DFT results

compound & space group & case & method & remark & result \\
\hline
CdSb$_{2}$O$_{6}$ & P$\bar{3}$1m & - & r2SCAN & - & net moment 0.00 μB/atom \\
BaMg2Bi2 & P-3m1 & - & HSE06 & - & computed band gap 1.06 eV \\
NbBiBa$_{2}$O$_{6}$ & R$\bar{3}$ & - & r2SCAN+rVV10 & - & energy of formation -2.76 eV/atom \\
SnGa$_{2}$Y$_{2}$Ge$_{2}$O$_{12}$ & P$\bar{1}$ & spin polarization neglected & r2SCAN+U+rVV10 & - & energy of formation -2.52 eV/atom \\
Be$_{3}$Mo & R$\bar{3}$m & - & r2SCAN & - & energy of formation -0.26 eV/atom \\
Pb$_{2}$PtNa & Cmcm & - & r2SCAN & - & energy of formation -0.35 eV/atom \\
Al$_{2}$Ni$_{3}$Ca & P6/mmm & - & r2SCAN+rVV10 & - & energy of formation -0.45 eV/atom \\
CaGeTe$_{2}$ & Pm & - & HSE06 & - & bulk modulus in HSE06 32 GPa; shear modulus in HSE06 18 GPa; Young's modulus in HSE06 46 GPa \\
C$_{12}$H$_{7}$O$_{3}$F & P$\bar{1}$ & (010) facet & r2SCAN+rVV10 & - & surface energy 0.13 J/m2 \\
Zr2Se3 & C2/m & - & the RPA on a reaction (on r2SCAN's orbitals, with some energies from r2SCAN+rVV10) & from its rivals & mean voltage with Li down to 0.05 V by the RPA 0.90 V \\
C6O2F4 & P21/c & - & r2SCAN+rVV10 & - & shear modulus 6 GPa; Young's modulus 15 GPa \\
ZnMo2O4 & Fd-3m & - & r2SCAN+DMFT on the frontier bands at 600 K, paramagnetic & - & gap of the paramagnet by DMFT on the frontier bands 1.77 eV; lasting local moment by DMFT on the frontier bands 2.9 μB \\